Calculated properties

ZrRhZnIn (1 1 0) [F-43m, #216], 4.6 Å thick layer
functional: GGA-PBEsol
E_vac − EF: 4.35 eV

LuO2 [C2/m, #12]
functional: HSE
modulus of rigidity (Hill average): 78.94 GPa
Young's modulus E in the Hill approximation: 204.8 GPa
ν_VRH: 0.297
polycrystalline P-wave velocity: 5.402 km s⁻¹
speed of sound (shear waves, polycrystal): 2.900 km s⁻¹
Debye temperature from elastic constants: 418.7 K